Calculated properties

With r2SCAN+rVV10, we obtain for Ba3LuCrS6 (space group R-3c, rhombohedral) an antiferromagnetic transition temperature of 14 K, a T_ord (mean field) of 28 K, an asymptotic Curie temperature of -28 K, a magnon bandwidth of 4.8 meV, a maximum magnon velocity v_max of 4.4 km s⁻¹ and a spin-wave velocity along the slowest direction of 1.5 km s⁻¹.
With r2SCAN with spin–orbit coupling, we obtain for C11H11BrO2 (space group P-1) a r2SCAN Eg w/ SOC of 2.88 eV.
Calculations on NiZn5 (space group P-62m) with DFT (r2SCAN) yield a plasma energy of 7.51 eV, a square root of the mean-square Fermi velocity of 9.73 ×10⁵ m/s, a bulk resistivity × electron mean free path of 8.62 ×10⁻¹⁶ Ω m², a plasma frequency along the direction where it is lowest of 7.38 eV, a largest principal plasma frequency of 7.78 eV and a resistivity–mean free path product along the best axis of 8.11 ×10⁻¹⁶ Ω m².
With r2SCAN+rVV10, we obtain for CdC12N2H10Br2 (space group P-1, triclinic) a calculated bandgap of 2.48 eV.
With r2SCAN+U, we obtain for NaCrV2O7 (space group C2, monoclinic) a sodium electric field gradient (Vzz) of 1.65 ×10²¹ V/m², a ηQ(Na) of 0.55, a modulus of the sodium nuclear quadrupole coupling e²Qq/h of 4.15 MHz, a maximum sodium nuclear quadrupole resonance (NQR) frequency of 2.17 MHz, a chromium electric field gradient (Vzz) of -0.81 ×10²¹ V/m² and a ηQ(Cr) of 0.25.
Calculations on Lu6Co2Ga (space group Immm, orthorhombic) with DFT (r2SCAN) yield a Lu 5d PDOS per atom integrated over occupied states of 2.1, a barycentre of the filled part of the Lu 5d band referenced to the Fermi energy of -1.70 eV, a Lu 4f PDOS per atom integrated over occupied states of 14, a barycentre of the filled part of the Lu 4f band referenced to the Fermi energy of -4.75 eV, a Co 3d PDOS per atom integrated over occupied states of 8.0 and a barycentre of the filled part of the Co 3d band referenced to the Fermi energy of -1.60 eV.
With r2SCAN+rVV10, we obtain for AgSe2Br6 (space group P-1, triclinic) a net spin moment of 0.00 Bohr magnetons per atom.
Calculations on La5Mo4O16 (space group P1, triclinic) with r2SCAN+U yield an effective density of states in the valence band at 300 K of 1.8e+20 per cm³, an energy separation to the next valence band of the same spin of 0.19 eV and a magnitude of the VBM offset between spin channels of 0.47 eV.